amorphous InGaZnO4 with 6.9 OH/nm², HfCl4 adsorbed on a full inhibitor layer of aniline (bound by aniline + OH* → C6H6N* + H2O; 4.3 per nm²), less one molecule per cell,, 1.16 nm² surface unit cell, gas-phase pressure of 10 Pa
functional: transition-state theory on rev-vdW-DF2//r2SCAN+rVV10
remark: not checked against measurements; one patch of a glass that a learned potential made; the slab has a lower form; with estimated vibrations
log10 θ_mol,eq (fractional, non-reactive) at 250 °C: -4.9

clean (111) surface of copper, bis(ethylcyclopentadienyl)ruthenium adsorbed on a full inhibitor layer of acetic acid (bound by AcOH → C2H3O2* + ½ H2; 6.7 per nm²), less one molecule per cell,, 1.48 nm² surface unit cell, gas-phase pressure of 10 Pa
functional: transition-state theory on rev-vdW-DF2//r2SCAN+rVV10
remark: not checked against measurements; with estimated vibrations
log10 θ_mol,eq (fractional, non-reactive) at 250 °C: -9.5

clean TiN(100) surface, (benzene)(1,3-cyclohexadiene)ruthenium adsorbed on a full inhibitor layer of bis(dimethylamino)dimethylsilane (bound by SiMe2(NMe2)2 → SiC4H12N* + C2H6N*; 1.1 per nm²), 1.78 nm² surface unit cell, gas-phase pressure of 10 Pa
functional: transition-state theory on rev-vdW-DF2//r2SCAN+rVV10
remark: not checked against measurements; its electronic state is in doubt; with estimated vibrations
log10 θ_mol,eq (fractional, non-reactive) at 250 °C: -8.9

clean (110) surface of tungsten, tetrakis(dimethylamido)molybdenum adsorbed on a full inhibitor layer of acetylacetone (enol) (bound by Hacac → C5H7O2* + ½ H2; 2.7 per nm²), 1.48 nm² surface unit cell, gas-phase pressure of 10 Pa
functional: transition-state theory on rev-vdW-DF2//r2SCAN+rVV10
remark: not checked against measurements; with estimated vibrations
log10 θ_mol,eq (fractional, non-reactive) at 250 °C: -9.3

amorphous Si3N4 with 4.3 NH2 and 4.3 NH per 100 Å² of surface, bis(cyclopentadienyl)dimethylhafnium adsorbed on a full inhibitor layer of butanal (bound by butanal → C4H8O*; 0.9 per nm²), 1.16 nm² surface unit cell, gas-phase pressure of 10 Pa
functional: transition-state theory on rev-vdW-DF2//r2SCAN+rVV10
remark: not checked against measurements; one patch of a glass that a learned potential made; the slab has a lower form; with estimated vibrations
log10 θ_mol,eq (fractional, non-reactive) at 250 °C: -7.4

bare Ru(0001), H2 adsorbed on a full inhibitor layer of butylphosphonic acid (bound by BuPO3H2 → PC4H10O3* + ½ H2; 5.7 per nm²), 1.57 nm² cell, gas at 10 Pa
functional: transition-state theory on rev-vdW-DF2//r2SCAN+rVV10
remark: r2SCAN+rVV10 missed its lab check on layers' densities and losses; includes a rearrangement of the surface
log10 θ_mol,eq (fractional, non-reactive) at 250 °C: -8.6

amorphous SiO2 with 4.1 OH/nm², tetrakis(dimethylamido)hafnium adsorbed on a full inhibitor layer of benzotriazole (bound by benzotriazole + OH* → C6H4N3* + H2O; 2.1 per nm²), less one molecule per cell,, 1.45 nm² surface unit cell, gas-phase pressure of 10 Pa
functional: transition-state theory on HSE06-D3(BJ)//r2SCAN+rVV10
remark: not checked against measurements; one patch of a glass that a learned potential made; the reference layer relaxed to a lower form; the slab has a lower form; with estimated vibrations
log10 θ_mol,eq (fractional, non-reactive) at 250 °C: -9.1

Cu2O(100) with 5.6 bridging OH per 100 Å² (model for the native oxide on copper), bis(cyclopentadienyl)dimethylhafnium adsorbed, 1.43 nm² surface unit cell, gas-phase pressure of 10 Pa
functional: transition-state theory on r2SCAN+rVV10
remark: not checked against measurements
log10 θ_mol,eq (fractional, non-reactive) at 250 °C: -5.0

amorphous HfO2 with 6.7 OH/nm², H2 adsorbed on a full inhibitor layer of acetylacetone (enol) (bound by Hacac + OH* → C5H7O2* + H2O; 3.3 per nm²), 1.19 nm² surface unit cell, gas-phase pressure of 10 Pa
functional: transition-state theory on HSE06-D3(BJ)//r2SCAN+rVV10
remark: r2SCAN+rVV10 missed its lab check on layers' densities and losses; one patch of a glass that a learned potential made
log10 θ_mol,eq (fractional, non-reactive) at 250 °C: -8.0

amorphous WO3 slab with a surface OH density of 4.1 per nm², modeling the native oxide on tungsten, trichloro(cyclopentadienyl)hafnium adsorbed, 1.46 nm² surface unit cell, gas-phase pressure of 10 Pa
functional: transition-state theory on r2SCAN+rVV10
remark: not checked against measurements; one patch of a glass that a learned potential made
log10 θ_mol,eq (fractional, non-reactive) at 250 °C: -3.3

amorphous Al2O3 with 7.2 OH/nm², H2 adsorbed on a full inhibitor layer of methanesulfonic acid (bound by MeSO3H + OH* → CH3SO3* + H2O; 3.6 per nm²), 1.11 nm² surface unit cell, gas-phase pressure of 10 Pa
functional: transition-state theory on r2SCAN+rVV10
remark: this method missed its lab check on layers' densities and losses; one patch of a glass that a learned potential made; the reference surface relaxed to a lower form; the slab has a lower form
log10 θ_mol,eq (fractional, non-reactive) at 250 °C: -7.9

model of the native oxide film on cobalt, wurtzite CoO(0001) with bridging OH at a surface density of 5.7 nm⁻², acetylacetone (enol) adsorbed, 1.40 nm² surface unit cell, gas-phase pressure of 10 Pa
functional: transition-state theory on optB88-vdW//r2SCAN+rVV10
remark: not checked against measurements; this method nearly closes the oxide's gap
log10 θ_mol,eq (fractional, non-reactive) at 250 °C: -6.7

clean (110) surface of molybdenum, MoO2Cl2 adsorbed on a full inhibitor layer of (diethylamino)trimethylsilane (bound by SiMe3(NEt2) → C4H10N* + SiC3H9*; 1.3 per nm²), less one molecule per cell,, 1.54 nm² surface unit cell, gas-phase pressure of 10 Pa
functional: transition-state theory on r2SCAN+rVV10
remark: not checked against measurements; with estimated vibrations
log10 θ_mol,eq (fractional, non-reactive) at 400 °C: 0.0